O vacancy in the vicinity of the a-InGaZn4O7/a-HfO2 interface, 0.9 Å into the amorphous InGaZn4O7 from interface 2, total charge 0, reaction: the O vacancy + H2 → 2 H on its cations; r2SCAN+rVV10 (remark: one path at one site in one model; not checked against measurements); reaction energy (final less initial state): -0.34 eV
CF4 on 4H-polytype SiC(0001) whose top Si atoms each carry one H, coverage 1.02 per nm², intact; r2SCAN+rVV10; shortest nonbonded distance from adsorbate F to surface H: 2.88 Å; largest change in C-F bond length on adsorption: -0.001 Å
SiH2 on Rh(211); rev-vdW-DF2 (remark: this method missed its lab check; some starts fell apart, so it may be short-lived); formation energy (against SiH4(g) and H2(g)): -2.16 eV
shorted MIM capacitor with a wurtzite Al0.75Sc0.25N(0001) dielectric and Cu(111) electrodes, 8 cation planes thick, ordered alloy with zigzag chains of the rarer cation, fcc Cu strained to fit the film, abrupt single-domain model, at the interface that the polarization points away from; r2SCAN+rVV10 (remark: not checked against measurements); areal density of contacts from the film's Sc to the electrode's Cu: 11.1 per nm²; shortest length of contacts from the film's Sc to the electrode's Cu: 2.75 Å; mean length of contacts from the film's Sc to the electrode's Cu: 3.03 Å
amorphous In-Ga-Zn oxide (In:Ga:Zn = 4:1:1), In atom (neighbours O at 2.11, 2.12, 2.14, 2.19, 2.24 and 2.38 Å; nearest metal In at 3.13 Å; 4.39 Å from the defect) at an O vacancy holding one H (charge 0; as H on metal; the missing O was bonded to 3 In and 1 Zn; nearest metals In at 1.9 Å, Ga at 1.9 Å, In at 2.5 Å, In at 3.0 Å and Zn at 3.0 Å); LAK on r2SCAN geometries (remark: not checked against measurements; a learned potential made the glass; the structure isn't a minimum in HSE06; it may ionize in a larger cell; the isotropic part lacks core polarization; this form is never the stable one in HSE06); isotropic ¹¹⁵In hyperfine coupling: 23.7 MHz; principal ¹¹⁵In hyperfine value (smallest in size): 22.9 MHz; principal ¹¹⁵In hyperfine value (middle in size): 23.2 MHz; principal ¹¹⁵In hyperfine value (largest in size): 24.8 MHz
h-BN-like Al0.67Sc0.33N with 2.08% Lu substitution on the cation sublattice, layers constrained to be planar, stress-free, one quasi-random Al31Sc16LuN48 cell; DFT (PBEsol) (remark: not checked against measurements); lattice constant a: 3.448 Å; lattice constant c: 4.279 Å
gaseous Ag(PH3), name: (phosphine)silver; ωB97X-D3(BJ); Ag-P distance: 2.570 Å
bare Mo(110), reaction aniline → NHPh* + H* (by N-H scission), 1.12 nm² cell; r2SCAN+rVV10; Bader charge of the reacting Mo atom at the transition state: 0.26 e; Bader charge of the reacting N atom at the transition state: -1.17 e; Bader charge of the reacting H atom at the transition state: -0.01 e
tetragonal HfSiO4 (I4_1/amd), Va_O, net spin 1 μB at charge +1 and 0 μB at charge 0; hybrid DFT (HSE06) (remark: one charge is never the lowest (negative U); such barriers missed their lab check, and real ones can be far lower); classical capture barrier from the configuration-coordinate curves (electron capture at charge +1): 1.50 eV; Marcus capture barrier (electron capture at charge +1): 1.28 eV; classical capture barrier from the configuration-coordinate curves (hole capture at charge 0): 0.50 eV; Marcus capture barrier (hole capture at charge 0): 0.43 eV
alpha-quartz SiO2 (P3_221), Fe_i, charge +2, spin 2, about C1 symmetry, nucleus: O with 2 Si at 1.64 to 1.68 Å and 1 Fe at 2.31 Å, 2.31 Å from the atom with the most spin; r2SCAN on HSE06 geometries; net spin on the atom (in its Voronoi cell): 0.031 electrons
surface reaction ScCl3(ads) → ScCl2(ads) + Cl(ads) on Al/Sc-terminated Al3Sc(111) initially covered with 10.3 H adatoms per nm², 1.16 nm² cell; harmonic transition-state theory on rev-vdW-DF2 (remark: this method missed its lab check on clean surfaces' barriers; the barrier may be far too high, as the path may not begin at the reactant's lowest pose; the layer rearranges into a higher form than its reference, and a lower one may exist; may be too fast, as any rise to the separated fragments isn't counted); log10 of the forward rate constant in s⁻¹ (200 °C): 4.1; log10 of the forward rate constant in s⁻¹ (300 °C): 5.7; log10 of the forward rate constant in s⁻¹ (400 °C): 6.7; log10 of the reaction probability per collision from the gas (300 °C, if the layer doesn't block it): 0.0
RP-structured Ca2ZrO4, (001) film at 0% biaxial strain, space group Pbca, the ideal Ruddlesden-Popper cell's axes a ≤ b; DFT (PBEsol) (remark: the same calculation in r2SCAN+rVV10 missed its lab check; r2SCAN+rVV10 missed a lab check of how strain shifts anatase's soft mode); soft-mode frequency along a: 90 cm-1; soft-mode frequency along b: 90 cm-1; soft-mode frequency along c: 198 cm-1; soft-mode share of the ionic permittivity along a: 0.14; soft-mode share of the ionic permittivity along b: 0.14; soft-mode share of the ionic permittivity along c: 0.33